DFT results

[rev-vdW-DF2] 4H-SiC(0001), with one OH on each top Si atom, ordered monolayer of the aminosilane C16H21NSi (O-H* + R-SiMe2(NMe2) → O-SiMe2R* + HNMe2, R = biphenyl-4-yl), areal density 2.04 nm⁻², 1-molecule supercell (remark: this kind of calculation missed its lab check; on the hexagonally stacked one of this polytype's two terraces; such changes were mostly too negative; the uncoated slab has two close forms, which differ in work function; the reference surface relaxed to a lower form): ΔWF upon coating (vacuum-level offset, band bending not included) = -0.48 eV
[rev-vdW-DF2] bare NiAl(110) surface, ordered monolayer of the thiol C4H10S (R-SH → RS* + ½ H2, R = butyl), areal density 3.46 nm⁻², 2-molecule supercell (remark: this kind of calculation missed its lab check; such changes were mostly too negative): change in work function after coating (Δφ) = -1.45 eV